Calculated properties

Task: estimate the r²SCAN result for an O atom (neighbours Ga at 1.87 Å (which has 4 O), Zn at 2.08 Å (4 O), Zn at 2.13 Å (4 O), In at 2.19 Å (6 O)) in amorphous InGaZnO4 with a low mass density of 5.24 g cm⁻³ (quenched sample no. 2, free of defects) (remark: not checked against measurements; a learned potential made the glass).
Answer: O 1s binding energy shift in the initial-state approximation, relative to the O mean in the pristine film 0.30 eV